crystal, symmetry, case, method, remark, result
YCuAsP (100) surface, No. 129, 5.7 Å film, GGA-PBEsol, -, calculated band-gap energy 0.00 eV
AgCu, R-3m, -, r²SCAN, -, E_f 0.14 eV per atom
CsMn₂P₂ (cesium manganese phosphide), No. 139, "(101) facet, 3.7 Å film", LDA, doubtful: it includes the strain energy of another functional's geometry, surface energy γ 1.15 J/m²
ordered Zr₀.₂₅Ti₀.₇₅O₂, No. 65, "neutral Zr_{Ti} (site 2 of 2), 24-atom cell, from the pure elements", PBE+D2, doubtful: it includes the strain energy of another functional's geometry, E_f -0.64 eV
LaLuO3, Pnma, "(001) surface, 11.6 Å film", GGA-PBE, -, surface energy γ 1.11 J/m²
ordered GaAs₀.₅Sb₀.₅ (112̄0) surface, No. 160, 8.3 Å film, GGA-PBEsol, -, ionization potential (IP) 4.74 eV
FeNiB₂ (iron nickel boride), No. 31, "neutral V_{Fe}, 32-atom cell, from the pure elements", MACE-MPA-0 (machine-learned potential), -, E_f 1.35 eV
HfTaN2, P-6m2, "(11-20) surface, 9.0 Å film", r²SCAN, -, DOS within ~0.2 eV of EF 0.433 states/eV per atom